Simulation summary

1. SrZnO2 (Pnma, orthorhombic): r²SCAN bulk modulus 104 GPa
2. double perovskite Ba2MnWO6: r2SCAN+U bulk modulus 135 GPa
3. La3CoSn7 (Amm2): r²SCAN bulk modulus 65 GPa
4. SrY2In3 (P4/mmm): r²SCAN bulk modulus 48 GPa
5. CaCu2Al (R-3m, rhombohedral): r²SCAN bulk modulus 62 GPa
6. MgAl2Se2S2 (R-3m, rhombohedral): r2SCAN+rVV10 bulk modulus 38 GPa
7. La6SnO12 (P-1, triclinic): r²SCAN bulk modulus 128 GPa
8. La6As3P2Se (C2/m, monoclinic): r2SCAN+rVV10 bulk modulus 75 GPa
9. Sc3NiPd2 (P4/mmm, tetragonal): r²SCAN bulk modulus 119 GPa
10. HgCd2Te3 (Cmc21): r2SCAN+rVV10 bulk modulus 42 GPa
11. La4ZnSn3 (Pmm2, orthorhombic): r²SCAN bulk modulus 55 GPa
12. Ca2RhPt3Ga4 (P-4m2, tetragonal): r²SCAN bulk modulus 118 GPa
13. CoSbTe (P2/m, monoclinic): r²SCAN bulk modulus 96 GPa
14. Sc2InO (Cmcm, orthorhombic): r²SCAN bulk modulus 99 GPa
15. SrCrF4 (I4/mcm, tetragonal): r2SCAN+U bulk modulus 72 GPa
16. TlP5 (Pmc21, orthorhombic): r²SCAN bulk modulus 24 GPa
17. FeAuZn6 (P4/mmm, tetragonal): r²SCAN bulk modulus 116 GPa
18. Mg2In7 (P-31m, trigonal): r²SCAN bulk modulus 35 GPa
19. Ca2AuZn3 (Cm, monoclinic): r²SCAN bulk modulus 58 GPa
20. Ba7Al4Si9 (Fmm2, orthorhombic): r²SCAN bulk modulus 46 GPa
21. Sr2P4O12·6H2O (P-1, triclinic): r²SCAN bulk modulus 43 GPa
22. TaW7 (R-3m, rhombohedral): r²SCAN bulk modulus 307 GPa
23. DyIr2Si2 (P4/nmm, tetragonal): r²SCAN bulk modulus 196 GPa
24. Sr5Bi2Sb2 (Cmce): r2SCAN+rVV10 bulk modulus 34 GPa